Computed values

| crystal | symmetry | method | remark | net magnetic moment [μB/atom] |
|---|---|---|---|---|
| MoOsIrB | #164 | r2SCAN | - | 0.00 |
| DyAgS2 | #166 | HSE06 | 4f moments left out | 0.00 |
| BaLa2ZnO5 | #140 | r2SCAN | - | 0.00 |
| Mn4Fe(OH)10F9·2H2O | P1 | r²SCAN+rVV10 | - | 0.12 |
| CdBe3Se4 | Pna21 | r²SCAN+rVV10 | - | 0.00 |
| Mn3Ir | P63/mmc | r2SCAN | - | 1.00 |
| La11AgTa4O28 | #10 | r²SCANh | - | 0.00 |
| Sc4GeSe3 | #139 | r2SCAN | - | 0.00 |
| CaMg4O5 | #87 | r2SCAN | - | 0.00 |
| Cs2VSbSeS4 | #62 | r²SCAN+rVV10 | - | 0.00 |
| Ta2SiTe4 | #2 | r²SCAN+rVV10 | - | 0.00 |
| Ca2Mo3O8 | #166 | HSE06 | - | 0.00 |
| tetragonal Cu2S | - | r2SCAN | - | 0.00 |
| GdIn31O48 | R-3 | r2SCAN | the magnetic order is undecided | 0.09 |
| LiMg7V15PO32 | #1 | r²SCAN+U | - | 0.05 |
| NdBi11SbOSe7 | #8 | r2SCAN | 4f moments left out | 0.00 |
| Hf5Sn2N4 | #187 | r2SCAN | - | 0.00 |
| Mg3HfTa6O20 | #13 | HSE06 | - | 0.00 |
| Sr2Ta5O9 | #123 | r2SCAN | - | 0.00 |
| NiAs2O4 | P42/mbc | r2SCAN | - | 0.00 |
| Fe2Ga | #139 | r2SCAN | - | 1.68 |
| BaZrP2 | #59 | r2SCAN | - | 0.00 |
| Mn4GeS8 | F222 | r2SCAN | - | 0.00 |
| Nb12O29 | #12 | r2SCAN | the magnetic order is undecided | 0.03 |